Computed values

compound  space group  case  theory  remark  substitution energy [eV]
Be2Hf  P6/mmm  As substituting for Be, 1 in 24  MS-B86bl  -  -2.24
HfTe5  Cmcm  Sc substituting for Hf, 1 in 6  HSE06  doubtful: it includes the strain energy of another functional's geometry  -0.23
Sr₂AuZn₃  Fmmm, No. 69  substitutional gallium impurity at the zinc site (Ga_{Zn}) (site 2 of 2), 1 in 18  r2SCAN  -  -0.45
Si₆C  R3m, No. 160  substitutional sulfur impurity at the carbon site (S_{C}) (site 1 of 2), 1 in 8  PBEsol  -  -2.60
CoPtCu₂  P4mm, No. 99  substitutional iridium impurity at the platinum site (Ir_{Pt}), 1 in 8  PET-OMat-S (machine-learned potential)  -  0.47
SrCa₂Cu₂  P4/mbm, No. 127  substitutional yttrium impurity at the strontium site (Y_{Sr}), 1 in 6  r2SCAN  -  -0.26
Au4In2SnSb  I4/mmm  Pb substituting for Sn, 1 in 4  SOGGA  doubtful: it includes the strain energy of another functional's geometry  0.46
ZrAuAl2  P4/mmm  Pd substituting for Au, 1 in 8  PET-OMAD-S (machine-learned potential)  -  -0.17
minium (Pb₃O₄)  -  substitutional cadmium impurity at the lead site (Cd_{Pb}) (3-fold site), 1 in 12  r2SCAN+rVV10  -  0.63
MoI₃  Pmmn, No. 59  substitutional bromine impurity at the iodine site (Br_{I}) (site 2 of 4), 1 in 24  MACE-MPA-0 (machine-learned potential)  doubtful: it includes the strain energy of another functional's geometry  -0.37
In2Al2N3Sb  Pm  Si substituting for N (site 3 of 6), 1 in 12  HSE06  doubtful: it includes the strain energy of another functional's geometry  2.94
Ruddlesden-Popper Ba₂SnO₄  -  substitutional rubidium impurity at the barium site (Rb_{Ba}), 1 in 10  mBEEF  doubtful: it includes the strain energy of another functional's geometry  4.60
WC-type RuB  -  substitutional vanadium impurity at the ruthenium site, 1 in 18  MS-PBEl  doubtful: it includes the strain energy of another functional's geometry  0.78
wurtzite-stannite Cu₂HgSiS₄  -  substitutional rhenium impurity at the mercury site (Re_{Hg}), 1 in 4  HSE06  -  3.21
FeGa₃  P4₂/mnm, No. 136  substitutional indium impurity at the gallium site (In_{Ga}) (3-fold site), 1 in 24  LDA  doubtful: it includes the strain energy of another functional's geometry  0.58
rock-salt PbSe  Fm3̄m, No. 225  substitutional vanadium impurity at the lead site, 1 in 16  r2SCAN+rVV10  doubtful: it includes the strain energy of another functional's geometry  0.24